DFT results

DFT-r2SCAN gives Hf<sub>5</sub>ZnSnSb<sub>2</sub> [No. 63] a magnetic moment per atom of 0.00 μ_B/atom.
DFT-HSE06 gives tetragonal Sn<sub>2</sub>TiO<sub>4</sub> [P4<sub>2</sub>/mbc] a magnetic moment per atom of 0.00 μ_B/atom.
DFT-HSE06 predicts that hexagonal GaSrAsO [P6<sub>3</sub>mc] has a magnetic moment per atom of 0.00 μ_B/atom.
DFT-r2SCAN gives orthorhombic BeY<sub>2</sub>CaO<sub>5</sub> [Pna2<sub>1</sub>] a magnetic moment per atom of 0.00 μ_B/atom.
DFT-r2SCAN gives trigonal ZrSc<sub>2</sub>C<sub>2</sub> [P-3m1] (remark: the magnetic order is undecided) a magnetic moment per atom of 0.08 μ_B/atom.
DFT-r2SCAN gives MnNi3Ga [Cmmm] a magnetic moment per atom of 0.00 μ_B/atom.
DFT-PBEsol predicts that NdCo2Ge2 [I4/mmm] (remark: 4f moments left out) has a magnetic moment per atom of 0.00 μ_B/atom.
DFT-r2SCAN gives monoclinic TaHoCa<sub>2</sub>O<sub>6</sub> [P2<sub>1</sub>/c] (remark: 4f moments left out) a magnetic moment per atom of 0.00 μ_B/atom.
HSE06+D3 gives trigonal Er<sub>2</sub>SiBr<sub>2</sub> [P-3m1] (remark: 4f moments left out) a magnetic moment per atom of 0.00 μ_B/atom.
r2SCAN+rVV10 predicts that orthorhombic La<sub>5</sub>Sb<sub>4</sub>Te [Immm] has a magnetic moment per atom of 0.00 μ_B/atom.
r2SCAN+rVV10 predicts that rhombohedral Sn<sub>2</sub>Ni<sub>2</sub>TiSc [R3m] has a magnetic moment per atom of 0.00 μ_B/atom.
DFT-HSE06 predicts that monoclinic SnCdCu<sub>2</sub>SeS<sub>3</sub> [Cm] has a magnetic moment per atom of 0.00 μ_B/atom.